ordered In₀.₂₅Ga₀.₂₅Al₀.₅N (P4̄2m), neutral N antisite on the Al site, 32-atom supercell by PBE0@PBE => calculated max. energy gap near EF 2.171 eV
ZrS2 (P63mc), sheet, 3 layers by PBE+D3(BJ) => cleavage energy 0.40 J/m²
Co2Cu (P-3m1) by SevenNet-0 (machine-learned potential) => bulk modulus 166 GPa
Cu2InScO4 (P-3m1), (11-20) surface, 5.0 Å film by GGA-PBE => average nearest-neighbor distance ⟨dNN⟩ 1.897 Å, height difference between the highest and lowest nuclei in the film 3.351 Å, smallest interatomic separation 1.827 Å
K4ZnAs2 (R-3m), Au substituting for Zn, 1 in 4 by r²SCAN => total magnetization of the cell 1 Bohr magnetons, largest on-site spin moment 0.158 Bohr magnetons
NiCo₃Si₈ (Cmmm) by GGA-PBEsol => DOS within ~0.4 eV of EF 0.255 states/eV per atom
RbCsPtI6 (F-43m), Sr substituting for Rb, 1 in 4 by GGA-PBEsol (remark: doubtful) => substitutional energy -1.46 eV
ThAl₂ (Fd3̄m), Zn replacing Al, 1/16 substitution by LDA (remark: doubtful: it includes the strain energy of another functional's geometry) => substitutional energy 0.28 eV